First-principles data

At the r2SCAN level, the (001) surface of Mg4CuIn3 in P4/mmm shows a surface energy γ of 0.75 J m⁻².
At the r2SCAN level, VSCl in C2/m shows a formation energy per atom of -1.42 eV/atom.
According to r2SCAN, LiY4Ni3 in I4/mmm has a root mean square Fermi velocity of 4.14 10⁵ m/s, a plasma energy along the a direction of 4.23 eV, a b-axis plasma energy ħω_p of 4.23 eV and an ω_p (E ∥ c) of 3.51 eV.
At the r²SCAN+rVV10 level, Tm2Hg in I4/mmm (remark: 4f moments left out) shows a max. atomic moment of 0.27 μ_B, a spontaneous magnetization of 0.18 T, a magnitude of the spin polarisation of the Fermi-level density of states of 3 % and a min(E_non-FM) − E_FM of 5 meV per magnetic atom.
At the r²SCAN+rVV10 level, the (131) surface of Pr3GaTe2 in C2/m shows a surface energy γ of 0.72 J m⁻².
According to r2SCAN, AgZnGa in P3m1 has a rigidity modulus of 15 GPa and a modulus of elasticity in tension of 42 GPa.
At the r²SCAN+rVV10 level, AgCuHgGeS4 in I-4 shows a crystal density of 5.64 g cm⁻³, a formation energy with respect to competing phases of 6 meV/atom and a cohesive energy E_c of 3.38 eV/atom.
At the PBEsol, with HSE06's band energies level, CdAlSbTe in R3m shows a weighted hole mobility μ(m*_DOS/m_e)^(3/2) of 71 cm2/V·s and an in-plane hole mobility (ab plane of a tetragonal, trigonal or hexagonal crystal) of 430 cm2/V·s.
According to HSE06, CaZnO2 in R-3m has a formation energy per atom of -2.15 eV/atom.
According to r2SCAN, the (110) surface of L12 MnNi3 has a surface energy γ of 2.45 J m⁻².
According to MPB, on r²SCAN with the gap of HSE06, MgBe2N2 in P-3m1 has a min. pitch of two adjacent waveguides operating at 1310 nm of 2004 nm.
According to r2SCAN, Ba2IrAu in P21/m has a crystal density of 8.46 g cm⁻³, a formation energy with respect to competing phases of 37 meV/atom, a cohesive energy E_c of 4.17 eV/atom and a total density of states (TDOS) at E_F of 0.72 per eV per atom.
According to HSE06, ZnGa4Sb4Te in R3m (carriers: electrons) has a smallest vertical energy difference, up to 5 eV, between the electron band and the next band near the conduction band edge in HSE06 of 0.11 eV.
At the r²SCAN+rVV10 level, La3ScO6 in R-3 shows an average volume per atom of 16.4 Å³ per atom.
According to PBEsol, with the gap widened to HSE06's, TbBiSe3 in R3m (remark: 4f levels left out) has an electronic dielectric constant with a scissor shift to the HSE06 band gap of 9.5 and a static relative permittivity ε_r with the bandgap opened to match HSE06 of 28.5.
According to r2SCAN, Cu2ZnIn2S5 in Cm has a crystal density of 4.63 g cm⁻³, a formation energy with respect to competing phases of 12 meV/atom and a cohesive energy E_c of 3.57 eV/atom.
At the PBEsol level, the (104) surface of Ni3RhGa4 in P4/mmm (without spin polarization) shows a WF of 4.86 eV.
At the r²SCAN+rVV10 level, Sb5Se8 in F-43m shows a bulk modulus B of 32 GPa.
At the r2SCAN level, AsPO5 in P41212 shows a bulk modulus B of 133 GPa.
According to r²SCANh, CdCN2 in R-3m has a calculated bandgap energy of 3.52 eV.
At the Boltzmann equation in r²SCAN+U level, Ca(VO)2(PO4)2 in Fdd2 (remark: without scattering by spins) shows a κ_lat anisotropy ratio (max/min) at 600 K from BTE calculations using r2SCAN with a Hubbard U correction of 1.43, a r2SCAN+U BTE phonon thermal conductivity κ_ph in the direction of poorest heat conduction at 600 K of 2.01 W/m-K and an average lattice thermal conductivity at 600 K (r2SCAN+U) of 2.30 W/m-K.
According to HSE06, SrLaMgTaO6 in Pc has a magnetization M of 0.00 μB/atom.
At the r²SCAN+U level, NdVO3 in P21/m shows a crystal density of 6.79 g cm⁻³ and a formation energy with respect to competing phases of -106 meV/atom. In experiments on NdVO3 (perovskite, Pnma), the density is 6.868 g/cm³ (from unit-cell volume).
According to r2SCAN, the (10-11) surface of SmMn6Sn6 in P6/mmm has a surface energy γ of 0.89 J m⁻².
At the AMSET without the carriers' screening of phonons (r²SCAN's bands fitted to HSE06's, with spin-orbit coupling) level, imiterite (Ag2HgS2) in P21/c shows an electron mobility at 600 K (AMSET) of 64 cm2/V·s, a maximum n-type power factor at 600 K (AMSET) of 4.3 μW/(cm K²), a Seebeck coefficient calculated with AMSET at 600 K and an electron concentration of 10¹⁹ cm⁻³ of -200 uV/K, a zT_max (n-type, 600 K, assumed κ_lat) of 0.21, an electron drift mobility along the second-best axis at T = 600 K from AMSET of 60 cm2/V·s and a 1/τ_POP (electrons, pure crystal, 600 K) of 127.5 per ps.
According to HSE06, BaGeO3 in P63/mmc has a calculated minimum direct band gap of 5.57 eV.
According to HSE06, Cs2Gd4Cu4S9 in C2/m has a calculated bandgap energy of 1.68 eV.
At the r²SCAN+rVV10 level, Sc3Sb2S in P-3m1 shows a rigidity modulus of 50 GPa and a modulus of elasticity in tension of 124 GPa.
At the r2SCAN level, CuZn2AlTe4 in I-42m shows a κ_ph,a (300 K, r2SCAN BTE) of 11.29 W/m-K, a r2SCAN lattice thermal conductivity κ_L in the b direction at 300 K from the phonon Boltzmann equation of 11.29 W/m-K, a c-axis phonon thermal conductivity κ_ph at T = 300 K (Boltzmann transport equation, r²SCAN meta-GGA) of 11.22 W/m-K, a phonon mean free path at 50% cumulative lattice thermal conductivity at 300 K (BTE, r2SCAN) of 203.5 nm, an isotopically pure average lattice thermal conductivity at 300 K (r2SCAN, BTE) of 11.55 W/m-K and a four-phonon scattering fraction for heat-carrying modes at 300 K from the Boltzmann transport equation with r2SCAN of 15.1 %.
According to r²SCAN+rVV10, ordered CdTe0.25S0.75 in P-43m has a formation energy per atom of -0.69 eV/atom.
At the PBEsol level, LaSnBi in Cmcm shows a calculated bandgap energy of 0.00 eV.
According to derived from AMSET without the carriers' screening of phonons (r²SCAN's bands fitted to HSE06's, with spin-orbit coupling), and from the phonons' Boltzmann equation (r²SCAN+rVV10), Mg4Te3Se in P-4m2 has a maximum figure of merit zT under electron doping at 300 K based on the computed lattice thermal conductivity of 0.006.